Simulation summary

1. c-indium oxide, Os-for-In substitution (Os(In)), charge +1, spin 1, on the In site with 6 O at a mean 2.18 Å, about Ci symmetry, nucleus: Os with 6 O at 1.99 to 2.05 Å, part of the defect and with the most spin: DD-PBE0 on HSE06 geometries Voronoi spin population of the atom 1.541 electrons
2. Co (cobalt) (P63/mmc, No. 194), [10-10] tensile deformation with full transverse and shear relaxation: DFT-r2SCAN (remark: not checked against measurements; this functional wrongly puts hcp cobalt above fcc, which may make its peak early; in PBEsol an instability sets in before the peak) engineering strain at the peak of the tensile stress–strain curve 22.5 %
3. Al7ScN8 (Cm, No. 8), Nb-for-Al substitution (Nb(Al)), chemically ordered alloy, 2a site, 4 N neighbors, mean bond length 1.91 Å: DFT-HSE06 (remark: a charge may not be stable) lowest thermodynamically stable charge state -2 e
4. HfZrO4 (HZO) (Pc, No. 7), defect pair of a Ta-for-Hf substitution and a N-for-O substitution (Ta(Hf)–N(O)), polar orthorhombic phase, Hf and Zr in alternate (001) planes, charge -1, spin 1/2, on the O site with 2 Hf and 2 Zr at a mean 2.19 Å, about C1 symmetry, nucleus: Zr with 7 O at 2.04 to 2.25 Å, 3.46 Å from the atom with the most spin: r²SCAN on HSE06 geometries (remark: hardly checked against measurements for such a metal; the isotropic part lacks core polarization; in a test radical the isotropic part was over 25% off the all-electron value) axial hyperfine parameter b of ⁹¹Zr (defined by A∥ = a + 2b) 0.71 MHz
5. gaseous Si(OSiH3), name: (siloxo)silicon: binary-encounter-Bethe (BEB) theory on G0W0 levels//ωB97X-D3(BJ) (remark: not checked against measurements) electron energy at which the ionization cross section peaks 63 eV
6. the aqueous equilibrium [TaO(OH)4(H2O)]⁻ + C9H7NO ⇌ [TaO(C9H6NO)(OH)3]⁻ + 2 H2O, ligand, in any protonation state: 8-hydroxyquinolinate: r²SCAN-D4/SMD//B3LYP-D4 with 12 explicit outer waters (remark: not checked against measurements, and ωB97M-V/SMD's mean absolute error on binding constants is 2.5 log units) log_10 K (25 °C) 10.4
7. amorphous In-Ga-Zn oxide (In:Ga:Zn = 1:2:1), O atom (bonded to 1 In, 1 Ga and 1 Zn; 3.82 Å from the defect) at interstitial H (charge +1; as a hydroxyl; nearest metals Zn at 2.3 Å, In at 2.4 Å, Ga at 2.6 Å, In at 2.6 Å and Ga at 2.8 Å): HSE06 on r²SCAN geometries (remark: such values missed their lab check; a learned potential made the glass) electric quadrupole coupling constant C_Q of the O-17 nucleus 3.92 MHz
8. the reaction RhCl(PF3)2* → RhCl(PF3)* + PF3* on Rh(100): harmonic transition-state theory on optB88-vdW//rev-vdW-DF2 (remark: the same calculation in rev-vdW-DF2 missed its lab check on barriers; a bond is so stretched that an adsorbate may be little more than its pieces; it probably has a faster way to split) log10 kf(200 °C) in s⁻¹ 11.4, log10 kf(300 °C) in s⁻¹ 11.5, log10 kf(400 °C) in s⁻¹ 11.6
9. amorphous SiO2 with a surface OH density of 4.1 nm⁻², reaction O-H* + Si3H8 → O-SiH2(SiH3)* + SiH4 (first ligand exchange), lateral cell size 1.45 nm²: r²SCAN+rVV10 (remark: not checked against measurements; one patch of a glass that a learned potential made) E_ads before reaction (negative = bound) -0.67 eV, energy of the separated products relative to the separated reactants -1.08 eV, reaction energy ΔEr before product desorption, referenced to the separated reactants -1.25 eV, energy change on desorption of the product molecule (adsorbed → gas) 0.17 eV
10. (100) germanium with a 2×1 dimer reconstruction and every dimer atom singly H-terminated, etch step (*Ge)2(*GeH)GeH + HCl(g) → (*Ge)2GeHCl + *GeH2 (HCl breaking the Ge-Ge dimer bond), 1.28 nm² slab model: RPBE//r²SCAN+rVV10 (remark: r2SCAN+rVV10 missed its lab check on barriers; a lower path may exist) ΔE‡ relative to the adsorbed reactants 1.44 eV
11. amorphous In-Ga oxide (In:Ga = 2:1), O atom (bonded to 2 In and 1 Ga; 2.55 Å from the defect) at an O vacancy holding one H (charge -1; as H on metal; the missing O was bonded to 1 In and 2 Ga; nearest metals Ga at 1.8 Å, Ga at 2.0 Å, In at 2.4 Å, Ga at 2.8 Å and In at 3.1 Å): DFT-r2SCAN (remark: such values missed their lab check; a learned potential made the glass; it may ionize in a larger cell; metals trap two of the electrons, and in HSE06 such forms are almost never as stable as charge +1) electric quadrupole coupling constant C_Q of the O-17 nucleus 4.39 MHz, EFG tensor asymmetry 0.53
12. reaction Co(tmeda)Cl* → CoCl* + tmeda* on Co/Si-terminated CoSi2(110), tmeda: tetramethylethylenediamine: harmonic transition-state theory on optB88-vdW//rev-vdW-DF2 (remark: the same calculation in rev-vdW-DF2 missed its lab check on barriers; DFT didn't follow the whole path) log10 kf(200 °C) in s⁻¹ 3.7, log10 kf(300 °C) in s⁻¹ 5.3, log10 kf(400 °C) in s⁻¹ 6.4, log10 of the reverse rate coefficient in s⁻¹ per surface site at 300 °C, for unit coverages of the reacting species 0.5
13. tetragonal P42/nmc HfO2 with Gd substituting 12.5% of the cation sites and F substituting 6.25% of the anion sites, zero stress, one Hf28Gd4O60F4 special quasirandom structure (SQS): r²SCAN+rVV10 (remark: not checked against measurements; the tetragonal cell is distorted, and is tetragonal only on average; 4f levels left out) calculated bandgap energy (counting any defect levels) 4.98 eV
14. fivefold site of ScF3(100), ligand transfer F* + SiHCl(CH3)2 → Cl* + SiHF(CH3)2, which hands Cl to a top Sc atom (originally bonded to 5 F), A = 1.62 nm² per surface cell: transition-state theory on rev-vdW-DF2//r²SCAN+rVV10 (remark: r2SCAN+rVV10 missed its lab check on barriers; a lower path may exist) common logarithm of the reaction frequency per free site in s⁻¹ at 150 °C, gas supplied at 1 Torr 0.0, common logarithm of the reaction frequency per free site in s⁻¹ at 250 °C, gas supplied at 1 Torr -0.1, common logarithm of the reaction frequency per free site in s⁻¹ at 350 °C, gas supplied at 1 Torr -0.2, log10 of the kinetic constant in s⁻¹ for the adsorbed molecule passing over the barrier at 150 °C 3.4, log10 of the kinetic constant in s⁻¹ for the adsorbed molecule passing over the barrier at 250 °C 5.0, log10 of the kinetic constant in s⁻¹ for the adsorbed molecule passing over the barrier at 350 °C 6.1
15. Ni at the Σ5 (001) twist boundary in body-centred cubic Mo, substituted for the most compressed Mo atom, one solute atom per 0.99 nm² of grain boundary: DFT-r2SCAN (remark: this method missed its lab check) segregation energy relative to a substitutional site in bulk Mo (negative = favorable segregation) -0.91 eV
16. α-tellurium dioxide, Sr-for-Te substitution (Sr(Te)), atoms exchanged with reservoirs of the pure elements: rev-vdW-DF2 with HSE06 band edges (remark: not converged with the cell's size; not checked against measurements) formation energy with the Fermi level at midgap -4.46 eV, q minimizing the formation energy E_f(q) at EF = Eg/2 above the VBM -2 e
17. 4H-silicon carbide, Be-for-Si substitution (Be(Si)), 4H polytype, charge -1, Cs symmetry, atom: the defect's Be, with 4 C as neighbours: DFT-r2SCAN highest single-atom vibrational wavenumber with all other atoms frozen 608 cm^-1, ν̃_E (intermediate-stiffness axis, all other atoms fixed) 594 cm^-1, Einstein wavenumber along the softest principal axis (all other atoms fixed) 411 cm^-1
18. TiN(001)–amorphous ZrO2–TiN(001) junction with O added at an areal density of 5.2 nm⁻², O atom (bonded to 2 Zr at 1.96 to 2.11 Å with an angle of 120°; 1.4 Å from the defect's centre; 4.3 Å into the amorphous ZrO2 from the electrode's outer plane) at an O vacancy (4.1 Å into the amorphous ZrO2 from the electrode's outer plane) in a stack: PBEsol ΔSCF on r²SCAN geometries (remark: atoms' shifts narrowly missed their lab check; one small model of the interface; includes a wider rearrangement of the stack; atoms move off their sites; a lower structure may be missing) ΔEB(O 1s) relative to the same atom in the defect-free system 0.34 eV, O 1s chemical shift due to initial-state effects, relative to the same atom in the defect-free system 0.45 eV, final-state component of the O 1s CLS vs. the same atom in the defect-free cell -0.11 eV
19. the gas-phase ligand exchange MoOF4 + BCl3 → MoOClF3 + BCl2F: transition-state theory with Eckart tunneling on ωB97M-V//ωB97X-D3(BJ) (remark: not checked against measurements) log10 of the high-pressure-limit rate constant (cm³ molecule⁻¹ s⁻¹) at 100 °C -16.3, log10 of the high-pressure-limit rate constant (cm³ molecule⁻¹ s⁻¹) at 200 °C -15.9, log10 of the high-pressure-limit rate constant (cm³ molecule⁻¹ s⁻¹) at 300 °C -15.6, log10 of the high-pressure-limit rate constant (cm³ molecule⁻¹ s⁻¹) at 400 °C -15.5
20. rutile titanium dioxide (P42/mnm, No. 136), vanadium-for-Ti substitution, net magnetization 1 μB (q = 0), 2 μB (q = -1): DD-r²SCAN (remark: depends on the cell's size) offset ΔQ of the potential energy curve minima for charge states 0 and -1 3.34 amu^½ Å, largest atomic displacement between the 0 and -1 charge states 0.19 Å
21. interstitial fluorine in amorphous indium gallium zinc oxide (In:Ga:Zn = 5:1:6): DD-PBE0 (remark: a learned potential made the glass; not checked against measurements; a lower hop is often missed; one hop doesn't show how mobile it is) standard deviation over sites of the lowest single-hop barrier for F migration, charge -1 0.49 eV
22. monoclinic hafnium oxide, defect pair of a Ta-for-Hf substitution and a Sc-for-Hf substitution (Ta(Hf)–Sc(Hf)), charge -1, spin 1/2, about C1 symmetry, nucleus: Hf with 7 O at 2.05 to 2.25 Å, 3.44 Å from the atom with the most spin: DD-PBE0 on HSE06 geometries (remark: hardly checked against measurements for such a metal; the isotropic part lacks core polarization) isotropic hyperfine coupling constant of ¹⁷⁷Hf 13.0 MHz, ¹⁷⁷Hf dipolar HFC A_dip (A∥ = A_iso + 2A_dip) 0.30 MHz
23. gaseous W(CO)4(SMe2), name: tetracarbonyl(dimethyl sulfide)tungsten: binary-encounter-Bethe (BEB) theory on G0W0 levels//ωB97X-D3(BJ) (remark: not checked against measurements) total electron impact ionisation cross-section at 8 eV 0.348 Å², total electron impact ionisation cross-section at 10 eV 1.68 Å², total electron impact ionisation cross-section at 12 eV 3.06 Å², total electron impact ionisation cross-section at 15 eV 5.34 Å², total electron impact ionisation cross-section at 20 eV 11.3 Å², total electron impact ionisation cross-section at 30 eV 20.1 Å²
24. monoclinic ZrO2 (P21/c), Ca on Zr's site, charge -1, spin 1/2, about C1 symmetry, nucleus: Zr with 7 O at 2.05 to 2.24 Å, 2.22 Å from the atom with the most spin: PBEsol on HSE06 geometries (remark: this charge is never the stable one; the isotropic part lacks core polarization) axial hyperfine parameter b of ⁹¹Zr (defined by A∥ = a + 2b) 0.33 MHz